First-principles data

| Compound | Case | Functional | Remark | Result |
|---|---|---|---|---|
| wet-etch step in which aqueous HF<sub>2</sub>⁻ breaks the Si-O bond of the SiO<sub>2</sub> cluster model SiF<sub>3</sub>-OSi(OH)<sub>3</sub> | 3 further explicit waters, etchant at 1 mol/L, associative path | ωB97M-V/SMD//B3LYP-D4 | this method missed its lab check; in ωB97M-V/SMD it lies below a neighboring minimum, so is no barrier from that side | free energy of the third activated complex (H transfer) relative to the sum of the individual reactant free energies at 25 °C -48.8 kJ/mol |
| cleavage of the Si–O bond by HF in water for the Si(OSiH<sub>3</sub>)(OH)<sub>2</sub>-OH cluster model of SiO<sub>2</sub> | 3 further explicit waters, etchant at 1 mol/L, associative path | PBE0-D3(BJ)/SMD//B3LYP-D4 | this method missed its lab check | G<sub>rel</sub> of the 3rd TS (Si-O bond-breaking step, T = 25 °C, zero at isolated reactants) 33.8 kJ/mol; G<sub>rel</sub> of the product complex (25 °C, reference: infinitely separated reactants) -7.6 kJ/mol |
| the aqueous cleavage of the Si-O bond of Si(OH)3-OSi(OH)3 (a cluster model of SiO2) by H2SO4 | 3 further explicit waters, etchant at 1 mol/L, its parts already together, associative path | ωB97M-V/C-PCM//B3LYP-D4 | this method missed its lab check; in ωB97M-V/SMD it lies below a neighboring minimum, so is no barrier from that side | G<sub>rel</sub> of the 3rd TS (Si-O bond-breaking step, T = 25 °C, zero at isolated reactants) 49.0 kJ/mol |
| cleavage of the Si–Ge bond by HF in water for the SiH(OH)<sub>2</sub>-GeH<sub>3</sub> cluster model of SiGe | 3 further explicit waters, etchant at 1 mol/L, associative path | DLPNO-CCSD(T)/CBS//B3LYP-D4 plus ωB97M-V/SMD solvation | this method missed its lab check; in ωB97M-V/SMD it lies below a neighboring minimum, so is no barrier from that side | free energy of the third activated complex (H transfer) relative to the sum of the individual reactant free energies at 25 °C 33.5 kJ/mol |
| the aqueous cleavage of the Ge-H bond of Ge(SiH3)(OH)2-H (a cluster model of SiGe) by F⁻ | 3 further explicit waters, etchant at 1 mol/L, associative path | ωB97M-V/SMD//B3LYP-D4 | this method missed its lab check; in ωB97M-V/SMD it lies below a neighboring minimum, so is no barrier from that side | free energy of the third activated complex (H transfer) relative to the sum of the individual reactant free energies at 25 °C 132.7 kJ/mol |
| cleavage of the Si–Sn bond by HF in water for the SiF<sub>3</sub>-SnH<sub>3</sub> cluster model of SiGeSn | 3 further explicit waters, etchant at 1 mol/L, associative path | DLPNO-CCSD(T)/CBS//B3LYP-D4 plus ωB97M-V/SMD solvation | this method missed its lab check; no saddle was found, so a constrained structure stands in for it | Gibbs free energy of TS3 (Si–O bond formation with H transfer) relative to the separated reactants at 25 °C 49.7 kJ/mol |
| wet-etch step in which aqueous HF<sub>2</sub>⁻ and NH<sub>4</sub>⁺ together break the Zr-O bond of the ZrO<sub>2</sub> model Zr(OH)<sub>3</sub>-OZr(OH)<sub>3</sub> | 3 further explicit waters, etchant at 1 mol/L, its parts already together, a path on which the metal first binds the new group | ωB97M-V/C-PCM//B3LYP-D4 | this method missed its lab check; in ωB97M-V/SMD it lies below a neighboring minimum, so is no barrier from that side; includes the metal's uptake of water; the metal may hold too few waters; forms with a further bridge, which can be much lower, were left out | G(TS3, Zr-F forming) − G(separated reactants) at 25 °C -128.2 kJ/mol; free energy of the Zr–O bond-breaking transition state TS4 relative to the isolated reactants at 25 °C -149.9 kJ/mol |
| aqueous SiF<sub>3</sub>-CH(SiH<sub>3</sub>)<sub>2</sub> + OH⁻ reaction (Si-C bond broken, SiC or SiCO cluster model) | 3 further explicit waters, etchant at 1 mol/L, associative path | DLPNO-CCSD(T)/CBS//B3LYP-D4 plus ωB97M-V/SMD solvation | this method missed its lab check; in ωB97M-V/SMD it lies below a neighboring minimum, so is no barrier from that side | Gibbs energy ΔG of transition state 3 (involving 4 hydrogen transfers) at 25 °C referenced to the reactants at infinite separation 47.2 kJ/mol |
| rupture of the Si–O bond of Si(OSiH<sub>3</sub>)<sub>2</sub>(OH)-OSiH<sub>3</sub> (a molecular model of SiO<sub>2</sub>) by H<sub>2</sub>PO<sub>4</sub>⁻-assisted water attack in aqueous medium | 3 further explicit waters, etchant at 1 mol/L, associative path | ωB97M-V/C-PCM//B3LYP-D4 | this method missed its lab check; in ωB97M-V/SMD it lies below a neighboring minimum, so is no barrier from that side | free energy of the third activated complex (H transfer) relative to the sum of the individual reactant free energies at 25 °C 50.4 kJ/mol; free energy of the Si–O bond-breaking transition state TS4 relative to the isolated reactants at 25 °C 52.2 kJ/mol |
| aq. Br<sub>2</sub> oxidation of GeH<sub>2</sub>(OH)-SGeH<sub>3</sub> (Ge-S bond, GeS<sub>2</sub> cluster model) | 3 further explicit waters, etchant at 1 mol/L, multistep oxidation | ωB97M-V/C-PCM//B3LYP-D4 | this method missed its lab check; in ωB97M-V/SMD it lies below a neighboring minimum, so is no barrier from that side | free energy of the third activated complex (H transfer) relative to the sum of the individual reactant free energies at 25 °C -23.8 kJ/mol |
| H<sub>3</sub>PO<sub>4</sub>-promoted Si–O bond cleavage by water in the hafnium silicate cluster Si(OH)<sub>3</sub>-OHf(OH)<sub>3</sub> in aqueous solution | 3 further explicit waters, etchant at 1 mol/L, associative path | ωB97M-V/SMD//B3LYP-D4 | this method missed its lab check; in ωB97M-V/SMD it lies below a neighboring minimum, so is no barrier from that side; includes the metal's uptake of water; the metal may hold too few waters; forms with a further bridge, which can be much lower, were left out | G<sub>rel</sub> of the 3rd TS (Si-O bond-breaking step, T = 25 °C, zero at isolated reactants) -5.9 kJ/mol |
| cleavage of the Si–Ge bond by H<sub>3</sub>PO<sub>4</sub> in water for the Si(GeH<sub>3</sub>)(OH)<sub>2</sub>-GeH<sub>3</sub> cluster model of SiGe | 3 further explicit waters, etchant at 1 mol/L, associative path | PBE0-D3(BJ)/SMD//B3LYP-D4 | this method missed its lab check; in ωB97M-V/SMD it lies below a neighboring minimum, so is no barrier from that side | free energy of the third activated complex (H transfer) relative to the sum of the individual reactant free energies at 25 °C 48.3 kJ/mol |